## CuAlSnSe<sub>4</sub> in Imma, #74, Ni<sub>Cu</sub>, 1-in-4 replacement
r2SCAN results
cell parameter a: 7.540 Å
unit-cell parameter b: 7.699 Å
c-axis lattice parameter: 10.76 Å
average distance from the impurity site to the 4 nearest atoms: 2.410 Å
change in cell volume per atom: -0.055 %

## YZnSn in P6<sub>3</sub>/mmc, #194, Lu<sub>Y</sub> (next to 6 Zn), 1-in-12 replacement
r2SCAN results
cell parameter a: 4.447 Å
c-axis lattice parameter: 16.15 Å
average distance from the impurity site to the 6 nearest atoms: 2.908 Å
change in cell volume per atom: -0.440 %

## IrPtTe<sub>6</sub> in R-3, #148
r2SCAN results
cell parameter a: 6.606 Å
c-axis lattice parameter: 16.29 Å
ρ<sub>calc</sub>: 9.330 g/cm³
mean nearest-neighbour (NN) spacing: 2.665 Å
min. internuclear distance: 2.659 Å

## Ta<sub>5</sub>Ru in P4/mmm, #123, Pd<sub>Ru</sub>, 1-in-4 replacement
r2SCAN results
cell parameter a: 3.239 Å
c-axis lattice parameter: 9.868 Å
average distance from the impurity site to the 8 nearest atoms: 2.804 Å
change in cell volume per atom: 0.507 %

## Ba<sub>3</sub>MnSn<sub>2</sub>O<sub>9</sub> in P-3m1, #164, Pb<sub>Sn</sub>, 1-in-4 replacement
PBEsol results
cell parameter a: 5.740 Å
c-axis lattice parameter: 7.037 Å
average distance from the impurity site to the 6 nearest atoms: 2.139 Å
change in cell volume per atom: 1.783 %

## Ba<sub>2</sub>Ca<sub>2</sub>As<sub>2</sub>O in I4/mmm, #139, Te<sub>As</sub>, 1-in-10 replacement
r2SCAN results
cell parameter a: 4.726 Å
c-axis lattice parameter: 16.99 Å
average distance from the impurity site to the 9 nearest atoms: 3.432 Å
change in cell volume per atom: 0.555 %

## V<sub>8</sub>SO<sub>15</sub> in Imm2, #44
PBEsol results
cell parameter a: 6.360 Å
unit-cell parameter b: 11.41 Å
c-axis lattice parameter: 6.677 Å

## Si<sub>5</sub>C in P-3m1, #164
r2SCAN results
cell parameter a: 3.600 Å
c-axis lattice parameter: 17.90 Å

## TiCu<sub>8</sub> in I4/mmm, #139, Ag<sub>Cu</sub> (next to 10 Cu and 2 Ti), 1-in-24 replacement
r2SCAN results
cell parameter a: 7.791 Å
c-axis lattice parameter: 3.639 Å
average distance from the impurity site to the 12 nearest atoms: 2.637 Å
change in cell volume per atom: 1.888 %

## MgZn<sub>5</sub>S<sub>2</sub>Se<sub>4</sub> in Cm, #8
HSE06 results
cell parameter a: 20.72 Å
unit-cell parameter b: 3.991 Å
c-axis lattice parameter: 6.537 Å
ρ<sub>calc</sub>: 4.491 g/cm³
mean nearest-neighbour (NN) spacing: 2.414 Å
lattice angle β of the conventional cell: 90.10 deg

## anatase (TiO<sub>2</sub>)
PBEsol results
cell parameter a: 3.770 Å
c-axis lattice parameter: 9.553 Å
observed: a = 3.785, c = 9.514 Å (anatase)

## La<sub>2</sub>Zn<sub>2</sub>In<sub>3</sub> in P2<sub>1</sub>/m, #11, Au<sub>Zn</sub>, 1-in-8 replacement
r2SCAN results
cell parameter a: 4.728 Å
unit-cell parameter b: 7.452 Å
c-axis lattice parameter: 10.51 Å
average distance from the impurity site to the 5 nearest atoms: 2.826 Å
change in cell volume per atom: 0.434 %